Computed values

When monoclinic GaAlS$_2$Se in #8 (ε$_{biax}$ = +1% in the (100) plane, all other strains zero) is calculated with HSE06, the calculated band gap is 2.90 eV. When tetragonal CaIr$_2$Al$_3$ in #123 is calculated with HSE06, the volume is 16.4 Å³/atom.